Calculated properties

| Formula | Symmetry | Case | Functional | ε_s | experiment |
|---|---|---|---|---|---|
| cubic CaO2 | #205 | - | DFT (PBEsol) | 10 | - |
| CaGeO3 perovskite | Pnma | -2.25% biaxial strain in the (100) plane, other dimensions held | r2SCAN meta-GGA | 15 | CaGeO3 (perovskite, Pnma): static permittivity = 25 (approximate, decompressed high-pressure phase, infrared reflectivity) |